First-principles data

| Formula | System | Theory | Remark | ¹⁷O NMR quadrupolar coupling parameter C_Q [MHz] |
|---|---|---|---|---|
| amorphous InGaZnO4 of low density (5.53 g/cm³) | O atom (bonded to 1 Ga and 2 Zn; 1.96 Å from the defect) at interstitial H (charge +1; as a hydroxyl; nearest metals Zn at 2.5 Å, Ga at 2.5 Å, Zn at 2.5 Å, Ga at 2.7 Å and Zn at 3.0 Å) | LAK on r2SCAN geometries | such values missed their lab check; a learned potential made the glass | -3.28 |